First-principles data

r2SCAN with spin–orbit coupling gives RhPSe (space group P213) (remark: The undoped crystal's own electrons and holes change the coefficient by 10 μV/K or more up to 10¹⁸ per cm³ at 900 K, and the second set's often at heavier doping and lower temperature too. Those values hang on the gap, and on giving electrons and holes the same relaxation time. r2SCAN usually makes a gap too narrow. HSE06 gives these bands a gap of 1.79 eV) a undoped carriers of each sign (900 K) of 1.7e+17 per cm³.

r2SCAN with spin–orbit coupling predicts that ScTaIr2Sb2 (space group Pmn21) (remark: The undoped crystal's own electrons and holes change the coefficient by 10 μV/K or more up to 10¹⁹ per cm³ at 900 K, and the second set's often at heavier doping and lower temperature too. Those values hang on the gap, and on giving electrons and holes the same relaxation time. HSE06 gives these bands a gap of 1.12 eV) has a undoped carriers of each sign (600 K) of 5.1e+16 per cm³ and a undoped carriers of each sign (900 K) of 1.1e+18 per cm³.